First-principles data

When In(W) in tetragonal BaWO4 (1/8 substitution) is calculated with DD-r2SCANH, the calculated largest spacing between adjacent energy levels near the Fermi level is 3.174 eV, the calculated energy of the lowest unoccupied state relative to the highest occupied state is 1.332 eV, the M_tot per cell is 3 μ_B and the highest spin moment of any atom is 0.615 μ_B.
When RbK4CuO2Se (space group P4/mmm) is calculated with B3PW91, the calculated largest spacing between adjacent energy levels near the Fermi level is 3.065 eV and the calculated energy of the lowest unoccupied state relative to the highest occupied state is 3.065 eV.
We ran DFT-HSE06 on Pb(Ga) (site 3 of 7) in Ga7PAs5Sb (space group P1, triclinic) (1/14 substitution) and found that its calculated largest spacing between adjacent energy levels near the Fermi level is 0.406 eV and its calculated energy of the lowest unoccupied state relative to the highest occupied state is 0.000 eV.
We ran DFT-r2SCAN on the sodium silver thallium fluoride NaAgTl2F6 (space group R3, rhombohedral) and found that its calculated largest spacing between adjacent energy levels near the Fermi level is 2.278 eV and its calculated energy of the lowest unoccupied state relative to the highest occupied state is 2.278 eV.